Computed values

Crystal	Symmetry	Theory	Remark	net magnetic moment μ [μB per atom]
K$_{2}$Ca$_{3}$Si$_{3}$O$_{10}$	No. 2	DFT-r2SCAN	-	0.00
LiOsAl2	P4/mmm	DFT-r2SCAN	-	0.00
CsAuP	No. 64	r2SCAN+rVV10	-	0.00
Y$_{2}$SnSi$_{2}$	No. 127	DFT-r2SCAN	-	0.00
BaSr3Ti4O12	P4/mmm	DFT-r2SCAN	-	0.00
NaAu(SH)$_{2}$	No. 2	r2SCAN+rVV10	-	0.00
indium sulfide bromide (InSBr)	No. 59	optB86b-vdW	-	0.00
ErYbMg$_{2}$	No. 123	DFT-r2SCAN	4f moments left out	0.10